Calculated properties

the transition state of the gas-phase reaction CoCp(CO)2 + SiF(OSiH3)3 → CoF(CO)2 + Si(OSiH3)3(cyclo[CHCHCHCHCH]), triplet path, step 2 of 2; second reactant: a molecular model of a fluoride; surface modeled: silica by ωB97X-D3(BJ) (remark: another of the model's groups binds in the highest saddle, which may lie too low) -> Co-C internuclear distance for the bond broken in going from reactants to products 2.41 Å, Mayer bond index of the Co-C bond that the reaction cleaves 0.43, Si-F internuclear distance for the bond broken in going from reactants to products 2.50 Å, Mayer bond index of the Si-F bond that the reaction cleaves 0.15, r_Co–F (bond formed during the reaction) 1.95 Å, MBO of the Co–F bond that forms in the reaction 0.45
clean Ir(111), band of the rock of CH3 bonded to Si (the highest in wavenumber of 3 such; 3 modes per cell) at the reacting site before the step SiMe3* → SiMe2* + Me* (earlier: SiMe3(NMe2) dissociates at its bond to NMe2), cell covering 1.0 square nanometres by r2SCAN+rVV10 (remark: such values missed their lab check in r2SCAN+rVV10) -> lowest harmonic frequency in the band 822 cm^-1, upper end of the band's harmonic frequency range 838 cm^-1
MoO adsorbed on Si-terminated Mo3Si(110) precovered with 14.8 Si per nm², 1.35 nm² cell by r2SCAN+rVV10//rev-vdW-DF2 (remark: the same calculation in rev-vdW-DF2 missed its lab check on clean surfaces; the surface itself rearranges; an adsorbed state may be short-lived; the layer has a lower arrangement that the search missed) -> formation energy relative to Mo(s), H$_{2}$O(g) and H$_{2}$(g) -0.48 eV, adsorption energy penalty vs. the clean surface (positive = weaker binding) -0.49 eV
HfO$_{2}$:Ca (Pca2₁, 6.25% cation-site substitution, 3.12% of O sites vacant for charge balance), biaxially strained (0%) (001) film, single Hf$_{30}$Ca$_{2}$O$_{62}$ SQS, coherent polarization reversal through the tetragonal structure by HSE06 on r2SCAN+rVV10 geometries (remark: the tetragonal structure is distorted) -> calculated E$_{gap}$ (at the transition state) 5.50 eV
an N vacancy near the interface of HfO2 on GaN(0001), 1.5 Å into the GaN from interface 1, the Ga face, (0001), of GaN against HfO2, at a site bonded to 4 Ga by HISS (remark: one site in one model; a metastable level in HSE06; the defect moves or rebonds away from this site; includes a wider rearrangement of the stack; not converged with the cell's size; the same calculation in HSE06 missed its lab check) -> trap energy E$_{T}$ − E$_{V}$ for the +3/+2 transition, with respect to the GaN valence band 2.11 eV
reaction NH$_{3}$* → NH$_{2}$* + H* on Ru(10$\bar{1}$5) precovered with 0.6 p-cymene per nm², 1.69 nm² cell, cymene: p-cymene by optB88-vdW//rev-vdW-DF2 (remark: not checked against measurements; the search may have missed a lower arrangement of the layer) -> ΔE$_{rxn}$ (species adsorbed separately) -0.71 eV
S replacing Si near the interface of Si$_{4}$O$_{5}$N$_{2}$ on Si(001), in the silicon, 2.9 Å away from interface 1 by TASK (remark: one site in one model; shallow levels aren't counted) -> most stable defect charge state with the Fermi energy at the top of the silicon valence band 1 e, equilibrium defect charge for the Fermi level at E$_{C}$ of Si 0.00 e
reaction Ni(CH2CHCH2)(Cp)* → Ni(Cp)* + CH2CHCH2* on Ni-terminated δ-Ni2Si(100) (axes b < a < c) precovered with 5.7 CH3 per nm², 1.05 nm² of surface per periodic cell by RPBE//rev-vdW-DF2 (remark: the layer rearranges into a higher form than its reference, and a lower one may exist) -> saddle-point energy with respect to the gaseous reactant 2.74 eV
AlTi$_{2}$C (P6$_{3}$/mmc, #194), F interstitial, P_HF = P_H$_{2}$ = 1 bar, solid solution only, compounds not considered by r²SCAN (remark: not checked against measurements) -> base-10 logarithm of the solid solubility of fluorine at 800 °C in atoms per matrix atom -2.4
pristine GaN(10$\bar{1}$0), ordered monolayer of the amine C8H19N (R-NH2 → RNH2*, R = octyl), 4.06 molecules/nm², 2 per cell by rev-vdW-DF2 (remark: protons moved, so the layer isn't quite the equation's product) -> total number of gauche linkages in the tails 0 per cell, average number of bonds formed with the substrate 1 per molecule, average length of the bonds between the molecule's nitrogen and surface gallium 1.98 Å
beta-Ga2O3 (C2/m), Fe on Ga's site next to interstitial Li, charge +1, spin 5/2, on the Ga site with 6 O at a mean 2.00 Å, about C1 symmetry, nucleus: O with 1 Li at 1.83 Å, 2 Ga at 1.87 to 2.04 Å and 1 Fe at 2.00 Å, 2.0 Å from the atom with the most spin by r2SCAN on HSE06 geometries (remark: in a test radical the isotropic part was over 25% off the all-electron value) -> isotropic hyperfine interaction with the oxygen-17 nucleus -14.8 MHz, ¹⁷O dipolar hyperfine coupling T (A∥ = a$_{iso}$ + 2T) -2.42 MHz
amorphous indium gallium zinc oxide with an atomic ratio of In:Ga:Zn = 5:1:6, In atom (bonded to 6 O; 3.76 Å from the defect) at an O vacancy (charge 0; the missing O was bonded to 1 In and 3 Zn; nearest metals In at 1.8 Å, Zn at 1.9 Å, Zn at 2.1 Å, Zn at 2.7 Å and Zn at 3.7 Å) by r²SCAN (remark: not checked against measurements; a learned potential made the glass; with the core hole its sign may differ) -> initial-state In 1s core-level binding energy shift relative to the In average in the defect-free film 0.07 eV, initial-state chemical shift of the In 1s XPS binding energy from the same atom's defect-free value 0.05 eV
bare monoclinic ZrO2(-111), ligand transfer O* + TiF4 → O-TiF3* + F*, which hands F to a top Zr atom (originally bonded to 6 O), 1.33 nm² cell by transition-state theory on rev-vdW-DF2//r2SCAN+rVV10 (remark: not checked against measurements) -> log10 of the first-order rate constant in s⁻¹ for reaction of the adsorbed reactant at 150 °C 10.8, log10 of the first-order rate constant in s⁻¹ for reaction of the adsorbed reactant at 250 °C 11.4, log10 of the first-order rate constant in s⁻¹ for reaction of the adsorbed reactant at 350 °C 11.7
vapor-phase ligand metathesis of SnH$_{3}$(CH$_{3}$) with SiH$_{4}$ giving SnH$_{4}$ and SiH$_{3}$CH$_{3}$ by transition-state theory with Eckart tunneling on PW6B95-D3(BJ)//ωB97X-D3(BJ) (remark: not checked against measurements) -> base-10 logarithm of the limiting high-pressure rate constant k$_{∞}$ in cm³ molecule⁻¹ s⁻¹ at 100 °C -50.0, base-10 logarithm of the limiting high-pressure rate constant k$_{∞}$ in cm³ molecule⁻¹ s⁻¹ at 200 °C -42.2, base-10 logarithm of the limiting high-pressure rate constant k$_{∞}$ in cm³ molecule⁻¹ s⁻¹ at 300 °C -37.0, base-10 logarithm of the limiting high-pressure rate constant k$_{∞}$ in cm³ molecule⁻¹ s⁻¹ at 400 °C -33.4
amorphous In-Ga-Zn oxide (In:Ga:Zn = 3:2:1), Ga atom (bonded to 5 O; 2.44 Å from the defect) at interstitial H (charge -1; as a hydroxyl; nearest metals Ga at 2.4 Å, In at 2.8 Å, Zn at 2.9 Å, Zn at 3.0 Å and Ga at 3.6 Å) by HSE06 on r2SCAN geometries (remark: such values missed their lab check; a learned potential made the glass; it may ionize in a larger cell; metals trap two of the electrons, and in HSE06 such forms are almost never as stable as charge +1; includes a lasting rearrangement of the glass) -> gallium-71 quadrupolar coupling C_Q 18.8 MHz
HfO$_{2}$/SiO$_{2}$ gate stack on Si(001), O atom (bonded to 4 Hf at 2.09 to 2.51 Å; 4.2 Å from the defect's centre; 3.6 Å into the amorphous HfO2 from the SiO2/HfO2 interface nearest the channel's upper face) at an O vacancy (charge +2; 4.5 Å into the amorphous HfO2 from the SiO2/HfO2 interface nearest the channel's upper face) in a stack by HSE (remark: one small model of the interface; includes a wider rearrangement of the stack) -> oxygen partial atomic charge (IAO scheme, ground state) -0.79 e
h-boron nitride (P6$_{3}$/mmc, #194), C substituting for B paired with a N vacancy, at the measured lattice, charge 0, atom: C with 2 N at 1.38 Å, part of the defect by HSE06 ΔSCF on r2SCAN geometries (remark: such values missed their lab check) -> C 1s core-level shift with respect to C_N in the -1 charge state 5.98 eV
the transition state of the gas-phase protolysis MoO(NH2)2Cl2 + NH3 → MoO(NH2)3Cl + HCl, singlet path, step 2 of 2 by ωB97X-D3(BJ) -> imaginary frequency ν‡ (absolute value) 342 cm^-1, net Hirshfeld charge on the first reactant moiety -0.05 e
fluorinated anatase TiO$_{2}$(101) carrying 5.2 on-top (terminal) and 5.2 bridging F per square nanometre, etch step *TiF + *O + HF(g) + H2O(g) → *TiF-F + *O-H + H2O(g), where F is shared with Ti (HF splitting its H-F bond over TiF and O, with H2O as the proton's relay), at a site with one Ti that starts bonded to O at 1.86, O at 1.93, O at 1.93, O at 1.96, O at 2.00 and F at 1.98 Å, 1.16 nm² cell by rev-vdW-DF2//r2SCAN+rVV10 (remark: not checked against measurements; a barrierless path may exist; a higher saddle may lie on the way; the product is barely a minimum; the saddle covers only a later part of the step; the saddle covers only part of the step) -> energy barrier for the back reaction from the adsorbed product complex 0.00 eV
gas-phase dissociation SiF3(NMe2)⁺ → SiF3 + NMe2⁺ (rearranged) by ωB97M-V//ωB97X-D3(BJ) (remark: not checked against measurements) -> ΔE$_{diss}$(0 K) 1.39 eV
hydroxylated monoclinic HfO2(-111), with 2.3 terminal OH and 2.3 bridging OH per nm², surface Hf atom (bonded to 6 O, and to N of the adsorbate; 1.4 Å below the adsorbate-free surface's top heavy atom; one of 2 alike) beside reacted W(NtBu)2(NMe2)2 (turned into C12H31N4OW (with OH from the slab, on Hf and O)), coverage 0.57 per nm² by r2SCAN ΔSCF on r2SCAN+rVV10 geometries (remark: its lab check passed, but had no case like this; its calibration, in a metal, may not carry over; other products may be lower; less sure for a transition metal in a compound) -> BE(Hf 4f7/2) relative to E$_{vac}$ of the surface prior to adsorption (single-line experimental calibration) 21.37 eV
O_i in a-In-Ga-Zn-O (In:Ga:Zn = 1:1:4), site whose q = 0 optimized structure is a peroxide, cation distances 2.00 Å (Zn) and 2.20 Å (In) for one O, 1.97 and 1.99 Å (both Zn) for the other by HSE06 (relaxed in HSE06) (remark: a learned potential made the glass; not checked against measurements, and a related check on crystals missed; the RPA puts such levels lower in energy; one site in one model; includes a lasting rearrangement of the glass) -> (−2/0) transition level below the conduction band 0.97 eV
solution-phase reaction [Sb(OH)$_{6}$]⁻ + C$_{6}$H$_{8}$O$_{7}$ ⇌ [Sb(C$_{6}$H$_{5}$O$_{7}$)(OH)$_{3}$]⁻ + 3 H$_{2}$O in water, ligand, in any protonation state: citrate by PBE0-D3(BJ)/SMD//B3LYP-D4 with 12 explicit outer waters (remark: not checked against measurements, and ωB97M-V/SMD's mean absolute error on binding constants is 2.5 log units) -> log K at 25 °C 9.2
hydroxylated MgO(111), with 13.1 bridging OH per nm², intact adsorbed BCl3, coverage 1.09 per nm² by r2SCAN on r2SCAN+rVV10 geometries (remark: a bond of the surface opens) -> change in the vacuum energy level from the adsorbate-free to the adsorbate-covered surface 2.86 eV